First-principles data

| Formula | Symmetry | Case | experimental value | Method | Remark | Result |
|---|---|---|---|---|---|---|
| AuAgTa6 | No. 123 | superlattice period 1 + 1 | - | rSCAN | doubtful: it includes the strain energy of another functional's geometry | E_form 0.1 eV atom⁻¹ |
| beta-cristobalite silicon dioxide | No. 122 | - | SiO2 (phase not stated): band gap = 9.0 eV (indirect) | HSE06 hybrid DFT | - | calculated bandgap energy 7.6 eV |
| Cu2SiGeAs2S2 | No. 160 | superlattice period 1 + 1 | - | r2SCAN meta-GGA | - | atomic volume 20 Å^3/atom |
| 3R-molybdenum disulphide | - | - | - | GFN1-xTB (tight binding) | - | calculated bandgap energy 1.5 eV |
| Ni2Cr2WMo | No. 44 | superlattice period 1 + 1 | - | PET-OMat-S (machine-learned potential) | - | atomic volume 13 Å^3/atom |
| SnMg2SiN4 | No. 8 | superlattice period 1 + 1 | - | WC | doubtful: it includes the strain energy of another functional's geometry | E_form -0.8 eV atom⁻¹ |
| Al2Si2SbP | Pc | 2 + 2 superlattice | - | HSE12 | - | calculated bandgap energy 1.3 eV |
| PbSnTi6 | No. 200 | superlattice period 1 + 1 | - | HSE03 | - | calculated bandgap energy 0.0 eV |
| InAuAg2 | No. 156 | - | - | PET-OMAD-S (machine-learned potential) | - | atomic volume 18 Å^3/atom |
| TaCoCu2 | Pmmn | - | - | DFT (PBEsol) | - | atomic volume 12 Å^3/atom |
| CdHgOTe | I212121 | 1 + 1 superlattice | - | DFT-LDA | - | calculated bandgap energy 0.0 eV |
| Zn2SeS | No. 115 | superlattice period 1 + 1 | - | PET-OMat-S (machine-learned potential) | - | atomic volume 22 Å^3/atom |